Calculated properties

monoclinic As2Te3, -2% biaxial strain in the (001) plane
functional: SCAN+rVV10
total energy per atom referenced to zero strain: 4.620 meV per atom
⟨σ∥⟩ (tension positive): -1.318 GPa

Ti4Pt4In2BiSb [I-4, No. 82], +3% uniaxial strain along [110]
functional: r2SCAN
remark: doubtful
direction-averaged optical dielectric constant: 20.57
long-wavelength index of refraction (isotropic average): 4.536